| Formula | Symmetry | System | Theory | Remark | Result |
|---|---|---|---|---|---|
| Pca2_1 Hf0.5Zr0.5O2(001) ferroelectric capacitor with Si-terminated CoSi2(001) electrodes under short-circuit boundary conditions | - | 8 cation planes thick, ordered alloy, fluorite-type CoSi2 strained to fit the film, abrupt single-domain model, polarization counted from cubic fluorite, with 1/2 H added for each outermost cation at its top interface, polarized away from the top interface, planes counted from the interface that the polarization points away from | r2SCAN+rVV10 | not checked against measurements; the electrode is strained by up to 5.1% | average cation Bader charge in cation layer 1 2.59 e; average cation Bader charge in cation layer 2 2.67 e; average cation Bader charge in cation layer 3 2.67 e; average cation Bader charge in cation layer 4 2.67 e; average cation Bader charge in cation layer 5 2.67 e; average cation Bader charge in cation layer 6 2.67 e |
| bare β-Si3N4(0001) | - | C atom (bonded to 2 H, N and C; one of 6 alike) of intact adsorbed Ta(NtBu)(NEt2)3, coverage 0.67 per nm² | r2SCAN ΔSCF on r2SCAN+rVV10 geometries | its lab check passed, but had no case like this; the surface is metastable, as it has a lower form | C 1s core ionization energy (relative to the vacuum level of the surface with no adsorbate, calibrated using one experimental peak) 291.67 eV |
| surface reaction Rh(CH2CHCH2)(CO)2_ads → Rh(CH2CHCH)(CO)2_ads + H_ads on Rh(111) with 9.9 × 10¹⁴ cm⁻² of preadsorbed H | - | A = 1.01 nm² | harmonic transition-state theory on optB88-vdW//rev-vdW-DF2 | the same calculation in rev-vdW-DF2 missed its lab check on clean surfaces' barriers; the barrier may be too high, as the path starts above the reactants' lowest state; may be too fast, as any rise to the separated fragments isn't counted | log10(k_1/s⁻¹), forward step, T = 200 °C -1.2; log10(k_1/s⁻¹), forward step, T = 300 °C 1.1; log10(k_1/s⁻¹), forward step, T = 400 °C 2.6; log₁₀ of the reaction probability per gas-surface collision at 300 °C, without blocking by the layer 0.0 |
| the aqueous cleavage of the Si-C bond of Si(OH)3-CH3 (a cluster model of a low-k organosilicate) by HF2⁻ | - | 6 further explicit waters, etchant at 1 mol/L, associative path | ωB97M-V/SMD//B3LYP-D4 | this method missed its lab check | gas-phase electronic term ΔE‡_gas of the Gibbs energy of activation at 25 °C 66.1 kJ mol⁻¹; continuum solvation term of the activation Gibbs energy ΔG‡ at 25 °C 25.1 kJ mol⁻¹; zero-point vibrational energy (ZPVE) contribution to the Gibbs energy of activation at 25 °C 4.3 kJ mol⁻¹; thermal correction to ΔH‡ at 25 °C (ZPE not included) -0.1 kJ mol⁻¹; activation entropy term −TΔS‡ at 25 °C 53.7 kJ mol⁻¹ |
| aluminum nitride | - | Li_Al-Li_Al pair, q = -1, S = 1/2, approximately C1 symmetry | DD-PBE0 on HSE06 geometries | the ground state is unsure | combined contribution of all aluminum atoms to the net spin magnetisation 0.04 electrons; combined contribution of all lithium atoms to the net spin magnetisation 0.05 electrons; combined contribution of all nitrogen atoms to the net spin magnetisation 0.91 electrons |
| free-standing (211) slab of antipolar orthorhombic (Pbca) Hf0.5Zr0.5O2 with 5 cation layers | - | 10.0 × 5.2 × 5.1 Å cell setting, Hf/Zr ordered in alternate layers, 4 O removed per 90 Å² of each surface and 2 F added per atom removed | r2SCAN+rVV10 | not checked against measurements | mean cation Bader charge Q_B in cation layer 1 from the higher-vacuum-level side 2.70 e; mean cation Bader charge Q_B in cation layer 2 from the higher-vacuum-level side 2.67 e; mean cation Bader charge Q_B in cation layer 3 from the higher-vacuum-level side 2.67 e; mean cation Bader charge Q_B in cation layer 4 from the higher-vacuum-level side 2.67 e; mean cation Bader charge Q_B in cation layer 5 from the higher-vacuum-level side 2.70 e |
| (101)-oriented alpha-cristobalite SiO2 with 4.9 Q3 Si-OH surface sites per nm² | - | band of the Si-O stretch of OH bonded to Si (mixed with the bend of OH bonded to Si; motion of the slab's own bonds; 8 modes per cell) at the reacting site before the step O-H* + HfCl4 → O-HfCl3* + HCl, simulation cell of 1.6 nm² | PBEsol | not checked against measurements; rough, from few k-points | in-plane IR intensity per cell (x + y) 960 km/mol |
| MgZnSe2 | P-4m2 | I_Se center, ordered structure, atoms exchanged with the bulk elements | rev-vdW-DF2 with HSE06 band edges | not converged with the cell's size; not checked against measurements | defect formation energy E^f for a mid-gap Fermi level 0.70 eV; ground-state defect charge for E_F − E_V = E_g/2 1 e |